DFT results

crystal & space group & case & theory & result \\
\hline
niobium vanadium molybdenum silicide NbVMoSi2 & Cmmm & - & DFT (PBEsol) & mean density of states in a window of roughly ±0.4 eV centred on E_F 0.726 states/eV per atom; ΔE_mix vs. P4/mbm Nb2MoSi2 and P4/mbm V2MoSi2 17.29 meV per atom \\
lanthanum yttrium ruthenium silicide LaYRu2Si2 & P4mm & Sr_La, 25% Sr doping & HSE06 hybrid DFT & mean density of states in a window of roughly ±0.4 eV centred on E_F 0.471 states/eV per atom \\